Q: What does DFT-r2SCAN give for a Re dopant on an In site in CuAu-ordered copper indium disulfide (P4̄m2, tetragonal) (1 in 8)?
A: The energy of substitution is 2.89 eV.

Q: What does MACE-MPA-0 (machine-learned potential) give for Na substituting for Ca in Ca2TeF2 (I4/mmm) (1 in 10)?
A: The energy of substitution is 1.56 eV.

Q: What does MS-PBEl give for the (10-10) surface of LiTl2TiCl6 (P-3m1) (17.8 Å film)?
A: The magnetic moment per atom is 0.10 Bohr magnetons per atom.

Task: estimate the MS-B86bl result for the (010) surface of Ta5Sn (Cmmm) (6.8 Å film) (remark: doubtful: it includes the strain energy of another functional's geometry).
Answer: specific surface energy 3.17 J m-2

Task: estimate the MACE-MPA-0 (machine-learned potential) result for the neutral H interstitial in BiMnNa (P4/nmm, tetragonal) (24-atom cell, from the pure elements).
Answer: formation enthalpy -0.11 eV

Task: estimate the DFT-HSE06 result for a neutral Ir-on-In antisite in HfIrIn (P-62m) (27-atom cell, from the pure elements) (remark: doubtful: it includes the strain energy of another functional's geometry).
Answer: formation enthalpy 1.13 eV

Q: What does DFT-r2SCAN give for ZnLa₂Ca (P4/mmm, tetragonal)?
A: The electronic density of states near the Fermi level (within about 0.4 eV) is 1.131 states/eV per atom.

Q: What does DFT-r2SCAN give for a Sn dopant on a Ti site (next to 3 C and 3 N) in Mo₂Ti₂CN₃ (P3m1, trigonal) (1 in 8) (remark: doubtful: the cells may differ in a second way, such as a distortion that only some of them made, so their differences needn't come from the stated change)?
A: The energy of substitution is 5.71 eV.

Q: What does DFT-PBEsol give for In substituting for Ge in Ba2GeP2 (P21/c) (1 in 8)?
A: The net magnetic moment of the simulation cell (spin only) is 0.997 Bohr magnetons and the largest atomic spin magnetic moment is 0.067 Bohr magnetons.

Task: estimate the DFT-r2SCAN result for a La dopant on an Y site in ScY₄Se₄ (I4/m, tetragonal) (1 in 16).
Answer: a-axis length 8.856 Å, unit cell dimension c 5.741 Å, mean distance between the dopant and its 5 nearest neighbours 2.965 Å and ΔV/V (per-atom volumes) 1.031 %

Task: estimate the DFT-r2SCAN result for a Sn dopant on a Si site (site 2 of 2) in TiWSi₂C₄ (P3m1, trigonal) (5.56% Sn) (remark: doubtful: the cells may differ in a second way, such as a distortion that only some of them made, so their differences needn't come from the stated change).
Answer: electronic density of states near the Fermi level (within about 0.4 eV) 0.223 states/eV per atom

Q: What does DFT-HSE06 give for a Nb dopant on a Te site in Ag₂TeSe₄ (Pbam, orthorhombic) (1 in 4)?
A: The electronic density of states near the Fermi level (within about 0.4 eV) is 0.403 states/eV per atom.

Q: What does DFT-r2SCAN give for Y₈SiAs₄S₃ (R3̄m, rhombohedral)?
A: The electronic density of states near the Fermi level (within about 0.4 eV) is 0.224 states/eV per atom.

Q: What does DFT-HSE06 give for a neutral vacant vanadium site (14-fold site) in NiV₈ (I4/mmm, tetragonal) (27-atom cell, V-rich) (remark: doubtful: it includes the strain energy of another functional's geometry)?
A: The formation enthalpy is 2.81 eV.

Task: estimate the r2SCAN+D4 result for the (112̄0) surface plane of Mg₅CaP₄ (P3̄m1, trigonal) (8.4 Å film).
Answer: calculated band gap Eg 1.76 eV

Task: estimate the DFT-PBEsol result for the neutral He interstitial in PdYAs (P4/nmm, tetragonal) (24-atom cell).
Answer: electronic density of states near the Fermi level (within about 0.4 eV) 0.172 states/eV per atom